Relaxed structures from a DFT study of B on Mg's site next to Ti on Mg's site in MgO (Fm-3m)

They can include metastable forms, forms that only their symmetry keeps from distorting, and reference structures, such as a clean host or a free molecule. Many lattices were held, and may come from another functional. Learned potentials proposed many of the starting structures, and made any amorphous part.

A supercell with the defect (1 B, 37 Mg, 39 O and 1 Ti atoms, charge +3), relaxed in r2SCAN:
78
Lattice="-6.3057 4.2038 -6.3057 4.2038 6.3057 -6.3057 6.3057 -4.2038 -6.3057" pbc="T T T"
O 4.2 6.301 -16.816
Mg 2.09 4.194 -14.723
O 4.194 4.196 -14.704
Mg 6.358 4.217 -14.744
O 2.1 6.322 -14.727
Mg 4.212 6.286 -14.725
Ti 6.378 2.113 -12.683
Mg 2.104 6.311 -12.714
O -0.017 2.069 -12.628
Mg 2.055 2.072 -12.633
O 4.273 2.099 -12.602
Mg 10.476 2.093 -12.576
O 6.307 4.103 -12.612
Mg -0.016 4.215 -12.618
O 2.099 4.209 -12.617
Mg 4.181 4.208 -12.632
O 0.038 6.312 -12.575
O 4.197 6.297 -12.615
Mg 0.016 8.401 -12.583
O 8.273 2.104 -12.506
O 6.287 2.108 -10.592
Mg 2.085 4.101 -10.615
Mg 2.097 -0.014 -10.514
O 4.205 0.022 -10.533
Mg 6.303 -0.008 -10.479
O 8.397 0 -10.503
O -2.103 2.11 -10.511
Mg -0.019 2.093 -10.511
O 2.099 2.098 -10.504
Mg 4.193 2.093 -10.511
Mg 8.421 2.112 -10.454
Mg -2.097 4.201 -10.522
O 0.026 4.224 -10.499
O 4.2 4.211 -10.509
Mg 6.324 4.213 -10.493
O -2.108 6.306 -10.494
Mg -0.032 6.304 -10.477
Mg -2.101 8.404 -10.487
O 0.021 8.371 -10.496
O 2.165 6.226 -10.179
B 2.625 5.774 -8.932
O 2.166 4.525 -8.471
O 3.874 6.225 -8.47
Mg 6.227 -2.063 -8.413
O 4.195 -1.973 -8.395
O 2.084 -0.01 -8.397
Mg 4.204 0.025 -8.403
O 6.312 0.035 -8.409
Mg 2.098 2.002 -8.414
Mg -2.082 2.111 -8.412
O 4.191 2.112 -8.406
Mg 6.317 2.093 -8.387
O 0.038 2.151 -8.399
Mg 4.305 4.107 -8.387
Mg -4.105 4.195 -8.411
O -2.088 4.203 -8.394
Mg -0.033 4.218 -8.447
O 6.31 4.213 -8.408
O -4.252 6.26 -8.401
Mg -2.163 6.319 -8.417
O -0.105 6.309 -8.273
Mg 4.235 -2.079 -6.355
Mg 2.124 0.027 -6.322
O 4.192 0.021 -6.288
O -2.08 2.079 -6.271
Mg 0 2.097 -6.313
O 2.09 2.149 -6.34
Mg 4.207 2.104 -6.279
O -4.233 4.195 -6.339
Mg -2.126 4.182 -6.292
Mg 2.141 4.213 -6.257
O 4.193 4.221 -6.32
O 0.027 4.308 -6.329
Mg 0.095 0.019 -4.304
O 2.097 -0.005 -4.201
O -0.003 2.09 -4.212
Mg 2.097 2.116 -4.198
Mg -2.093 2.143 -4.128

A supercell with the defect (1 B, 37 Mg, 39 O and 1 Ti atoms, charge +3), relaxed in HSE06:
78
Lattice="-6.3057 4.2038 -6.3057 4.2038 6.3057 -6.3057 6.3057 -4.2038 -6.3057" pbc="T T T"
O 4.2 6.301 -16.817
Mg 2.09 4.194 -14.724
O 4.193 4.196 -14.704
Mg 6.359 4.217 -14.744
O 2.099 6.323 -14.728
Mg 4.211 6.286 -14.726
Ti 6.378 2.113 -12.683
Mg 2.105 6.311 -12.717
O -0.018 2.067 -12.629
Mg 2.054 2.071 -12.634
O 4.28 2.099 -12.601
Mg 10.476 2.092 -12.576
O 6.307 4.093 -12.612
Mg -0.016 4.215 -12.619
O 2.1 4.208 -12.617
Mg 4.182 4.207 -12.632
O 0.039 6.312 -12.575
O 4.197 6.296 -12.615
Mg 0.017 8.401 -12.582
O 8.261 2.104 -12.505
O 6.286 2.108 -10.599
Mg 2.086 4.1 -10.617
Mg 2.097 -0.014 -10.515
O 4.205 0.022 -10.533
Mg 6.303 -0.007 -10.479
O 8.397 -0.001 -10.502
O -2.102 2.111 -10.51
Mg -0.019 2.092 -10.511
O 2.099 2.097 -10.504
Mg 4.193 2.093 -10.512
Mg 8.419 2.112 -10.455
Mg -2.096 4.201 -10.522
O 0.026 4.225 -10.498
O 4.199 4.212 -10.509
Mg 6.324 4.212 -10.494
O -2.107 6.306 -10.493
Mg -0.031 6.304 -10.477
Mg -2.101 8.404 -10.486
O 0.022 8.37 -10.496
O 2.166 6.224 -10.174
B 2.628 5.769 -8.935
O 2.168 4.527 -8.474
O 3.868 6.223 -8.47
Mg 6.225 -2.062 -8.414
O 4.195 -1.969 -8.395
O 2.083 -0.01 -8.396
Mg 4.204 0.026 -8.404
O 6.313 0.037 -8.409
Mg 2.098 2.001 -8.414
Mg -2.082 2.112 -8.412
O 4.191 2.112 -8.407
Mg 6.317 2.093 -8.387
O 0.039 2.153 -8.398
Mg 4.306 4.106 -8.388
Mg -4.103 4.195 -8.411
O -2.088 4.203 -8.394
Mg -0.034 4.218 -8.447
O 6.309 4.213 -8.408
O -4.253 6.259 -8.401
Mg -2.162 6.319 -8.415
O -0.105 6.309 -8.26
Mg 4.234 -2.079 -6.355
Mg 2.124 0.028 -6.322
O 4.191 0.022 -6.288
O -2.079 2.079 -6.271
Mg 0.001 2.097 -6.313
Mg 4.207 2.104 -6.278
O 2.09 2.151 -6.34
O -4.233 4.195 -6.34
Mg -2.126 4.183 -6.292
Mg 2.141 4.213 -6.256
O 4.193 4.222 -6.32
O 0.027 4.318 -6.33
Mg 0.095 0.019 -4.305
O 2.096 -0.006 -4.201
O -0.003 2.091 -4.213
Mg 2.098 2.116 -4.197
Mg -2.093 2.144 -4.127

A supercell with the defect (1 B, 37 Mg, 39 O and 1 Ti atoms, charge +3), relaxed in PBEsol:
78
Lattice="-6.3057 4.2038 -6.3057 4.2038 6.3057 -6.3057 6.3057 -4.2038 -6.3057" pbc="T T T"
O 4.2 6.301 -16.817
Mg 2.091 4.194 -14.724
O 4.196 4.194 -14.704
Mg 6.358 4.214 -14.743
O 2.1 6.322 -14.727
Mg 4.211 6.287 -14.725
Ti 6.378 2.113 -12.683
Mg 2.104 6.31 -12.709
O -0.016 2.069 -12.628
Mg 2.058 2.073 -12.631
O 4.277 2.099 -12.602
Mg 10.476 2.094 -12.578
O 6.305 4.099 -12.611
Mg -0.016 4.213 -12.619
O 2.101 4.208 -12.617
Mg 4.183 4.206 -12.632
O 0.037 6.311 -12.575
O 4.197 6.296 -12.615
Mg 0.015 8.401 -12.584
O 8.27 2.104 -12.513
O 6.287 2.108 -10.596
Mg 2.086 4.103 -10.612
Mg 2.098 -0.015 -10.514
O 4.206 0.021 -10.533
Mg 6.304 -0.007 -10.481
O 8.397 0.002 -10.504
O -2.103 2.109 -10.513
Mg -0.018 2.092 -10.512
O 2.1 2.097 -10.503
Mg 4.195 2.092 -10.512
Mg 8.419 2.111 -10.456
Mg -2.096 4.201 -10.521
O 0.027 4.224 -10.499
O 4.197 4.214 -10.506
Mg 6.325 4.211 -10.495
O -2.107 6.305 -10.494
Mg -0.03 6.303 -10.477
Mg -2.1 8.404 -10.488
O 0.021 8.371 -10.497
O 2.158 6.233 -10.179
B 2.617 5.785 -8.924
O 2.159 4.528 -8.464
O 3.873 6.232 -8.464
Mg 6.229 -2.065 -8.414
O 4.195 -1.982 -8.395
O 2.085 -0.013 -8.397
Mg 4.204 0.022 -8.404
O 6.312 0.035 -8.41
Mg 2.1 2.005 -8.414
Mg -2.082 2.111 -8.411
O 4.191 2.112 -8.407
Mg 6.317 2.093 -8.388
O 0.038 2.151 -8.398
Mg 4.303 4.11 -8.388
Mg -4.11 4.195 -8.411
O -2.087 4.204 -8.394
Mg -0.03 4.218 -8.445
O 6.31 4.213 -8.408
O -4.254 6.261 -8.402
Mg -2.162 6.317 -8.415
O -0.098 6.308 -8.27
Mg 4.233 -2.083 -6.355
Mg 2.123 0.025 -6.322
O 4.191 0.019 -6.289
O -2.08 2.079 -6.27
Mg 0.001 2.098 -6.313
Mg 4.208 2.103 -6.279
O 2.091 2.15 -6.34
O -4.233 4.196 -6.339
Mg -2.124 4.184 -6.293
Mg 2.14 4.214 -6.261
O 4.194 4.222 -6.321
O 0.026 4.311 -6.329
Mg 0.093 0.019 -4.302
O 2.097 -0.006 -4.201
O -0.003 2.09 -4.214
Mg 2.099 2.116 -4.2
Mg -2.093 2.14 -4.13

A supercell with the defect (1 B, 37 Mg, 39 O and 1 Ti atoms, charge +3), relaxed in RPBE:
78
Lattice="-6.3057 4.2038 -6.3057 4.2038 6.3057 -6.3057 6.3057 -4.2038 -6.3057" pbc="T T T"
O 4.201 6.301 -16.817
Mg 2.091 4.195 -14.723
O 4.196 4.195 -14.704
Mg 6.355 4.215 -14.745
O 2.1 6.322 -14.725
Mg 4.21 6.29 -14.725
Ti 6.382 2.114 -12.687
Mg 2.104 6.31 -12.702
O -0.015 2.07 -12.627
Mg 2.06 2.075 -12.63
O 4.268 2.099 -12.604
Mg 10.476 2.095 -12.58
O 6.304 4.11 -12.611
Mg -0.016 4.212 -12.618
O 2.1 4.209 -12.616
Mg 4.182 4.208 -12.631
O 0.037 6.311 -12.573
O 4.196 6.297 -12.615
Mg 0.014 8.401 -12.584
O 8.281 2.105 -12.52
O 6.289 2.108 -10.588
Mg 2.087 4.104 -10.612
Mg 2.097 -0.015 -10.515
O 4.205 0.02 -10.533
Mg 6.303 -0.009 -10.481
O 8.397 0.002 -10.505
O -2.103 2.109 -10.513
Mg -0.017 2.093 -10.512
O 2.101 2.098 -10.502
Mg 4.194 2.092 -10.51
Mg 8.421 2.111 -10.456
Mg -2.096 4.201 -10.52
O 0.027 4.223 -10.499
O 4.198 4.214 -10.506
Mg 6.325 4.212 -10.493
O -2.108 6.305 -10.494
Mg -0.03 6.303 -10.476
Mg -2.1 8.405 -10.489
O 0.02 8.371 -10.499
O 2.157 6.234 -10.184
B 2.619 5.785 -8.925
O 2.159 4.525 -8.463
O 3.878 6.234 -8.462
Mg 6.23 -2.066 -8.413
O 4.193 -1.992 -8.394
O 2.085 -0.012 -8.398
Mg 4.203 0.02 -8.404
O 6.311 0.033 -8.409
Mg 2.101 2.01 -8.414
Mg -2.082 2.11 -8.41
O 4.191 2.112 -8.406
Mg 6.317 2.093 -8.387
O 0.038 2.151 -8.399
Mg 4.303 4.11 -8.388
Mg -4.117 4.196 -8.411
O -2.088 4.204 -8.394
Mg -0.03 4.216 -8.446
O 6.31 4.214 -8.407
O -4.257 6.261 -8.402
Mg -2.164 6.316 -8.417
O -0.093 6.309 -8.281
Mg 4.234 -2.08 -6.354
Mg 2.122 0.025 -6.322
O 4.191 0.019 -6.289
O -2.08 2.079 -6.268
Mg 0.001 2.099 -6.312
Mg 4.209 2.103 -6.28
O 2.091 2.15 -6.341
O -4.235 4.196 -6.339
Mg -2.127 4.182 -6.294
Mg 2.142 4.212 -6.262
O 4.194 4.222 -6.322
O 0.026 4.301 -6.329
Mg 0.092 0.019 -4.301
O 2.097 -0.005 -4.2
O -0.003 2.089 -4.213
Mg 2.099 2.116 -4.201
Mg -2.094 2.138 -4.131
